Simulation summary

compound & symmetry & system & theory & mean atomic volume [Å³/atom] \\
\hline
monoclinic In$_7$N$_2$P$_3$As$_2$ & Cm & -1% biaxial strain in the (010) plane & MACE-MPA-0+D3(BJ) (machine-learned potential) & 22.8 \\
monoclinic W$_3$TiO$_8$ & P2/m & - & GGA-PBEsol & 10.9 \\
orthorhombic Ti$_6$BC$_3$ & Amm2 & - & DFT-LDA & 10.3 \\
monoclinic VWGeSi$_3$ & Cm & - & optB88-vdW & 14.0 \\